Computed values

According to optPBE-vdW, cubic YMnCo4 (F-43m, no. 216) has an average DOS within approximately ±0.4 eV of the Fermi level of 1.101 states/eV per atom, a spin polarisation in the vicinity of the Fermi level of -61.95 % and a largest local spin magnetic moment μ_spin of 3.651 μB.
According to PET-OMAD-S (machine-learned potential), the (11-20) surface of Cs2Y2S3Te (P3m1) (6.2 Å film) has a surface energy σ of 0.54 J m-2.
At the r²SCAN level, tetragonal Zr2TaSi2 (P4/mbm, no. 127) shows an average DOS within approximately ±0.2 eV of the Fermi level of 0.382 states/eV per atom.
At the r²SCAN level, the (11-20) surface of Ti4GaSn (P-6m2) (9.2 Å film) shows an average nearest-neighbor distance of 2.700 angstrom, a vertical distance between the film's topmost and bottommost nuclei of 7.973 angstrom and a smallest interatomic separation of 2.628 angstrom.
At the HSE level, tetragonal SrAuCuGe2 (I-4m2, no. 119) (remark: doubtful: it includes the strain energy of another functional's geometry) shows a formation energy from the elements of -0.43 eV/atom.
According to GGA-PBEsol, carbon substituting for nitrogen in cubic Ti3TaN (Pm-3m, no. 221) (1 of 8 replaced) has a substitutional energy of 2.51 eV.
At the MACE-MPA-0 (machine-learned potential) level, the (010) face of monoclinic Rb2In2As2O (C2/m, no. 12) (thickness t = 10.7 Å) shows a surface energy σ of 0.39 J m-2.
According to r²SCAN, a neutral Ni vacancy in Na2NiVF7 (Imma) (44-atom cell) (remark: not the ground state) has a total magnetization of the cell of 12 μB and a largest local spin magnetic moment μ_spin of 1.750 μB.
At the GGA-PBEsol level, the (0001) face of hexagonal Cu3In (P63/mmc, no. 194) (thickness t = 6.4 Å) shows an E_vac − EF of 4.60 eV.
At the r²SCAN+D3(BJ) level, the (11-20) surface of La2ZnVO6 (R-3) (5.6 Å film) shows an ionisation energy of 3.81 eV.
At the PET-OMat-S+D3(BJ) (machine-learned potential) level, LiTaCoAl (F-43m) shows a Voigt–Reuss–Hill shear modulus of 105.1 GPa, an E_Hill of 259.6 GPa, a ν (Hill average) of 0.235, an aggregate compressional wave velocity VP of 5.812 km s⁻¹, a transverse acoustic velocity vT in polycrystalline form of 3.422 km s⁻¹ and a Debye temperature from elastic constants of 484.4 K.
At the PET-OMAD-S (machine-learned potential) level, the (10-10) surface of Sc3IrRh2Sn3 (P-62m) (19.2 Å film) shows a surface energy σ of 1.48 J m-2.